| formula | system | method | remark | result |
|---|---|---|---|---|
| unsupported 4-cation-layer (101) slab cleaved from ferroelectric o-HfO2 (Pca21) | polar axis along c, 1×2 supercell, 1 O²⁻ transferred from the negative to the positive surface per 73 Å² | HSE06 on r²SCAN+rVV10 geometries | not checked against measurements; it may have no barrier to the lower form; only metastable; the k-mesh can miss a band edge | ionisation energy (polarization's positive face) 6.87 eV; ionisation energy (polarization's negative face) 6.90 eV; electron affinity (polarization's positive face) 2.57 eV; electron affinity (polarization's negative face) 2.60 eV; calculated band gap (counting any surface states) 4.30 eV |
| freestanding (001)-oriented tetragonal Hf0.5Zr0.5O2 (P42/nmc) thin film with a thickness of 4 cation layers | indices based on a 3.6 × 3.6 × 5.2 Å unit cell, layered Hf/Zr ordering, bare surfaces | one-shot HSE06 on r²SCAN+rVV10 orbitals and geometries | this method missed its lab check; it may have no barrier to the lower form; only metastable; the k-mesh can miss a band edge | ionisation energy (from the bulk band edge, mean of both faces) 8.80 eV |
| unsupported 12-cation-layer (011) slab cleaved from ferroelectric o-ZrO2 (Pca21) | spontaneous polarization along c, positive termination gains 1 F⁻ and negative termination has 1 O swapped for F, both per 38 Å² | r²SCAN+rVV10 | the same calculation in HSE06 missed its lab check; the k-mesh can miss a band edge | ionisation energy (from the bulk band edge, polarization's positive face) 8.55 eV; ionisation energy (from the bulk band edge, polarization's negative face) 6.46 eV |
| free-standing rutile (P42/mnm) TiO2(110) slab with 4 cation layers | 1 adsorbed H2O per face in a 2×1 cell (38 Å²) | HSE06 on r²SCAN+rVV10 geometries | this method missed its lab check; sensitive to the arrangement of H; the k-mesh can miss a band edge | ionisation energy (from the bulk band edge, mean of both faces) 7.08 eV |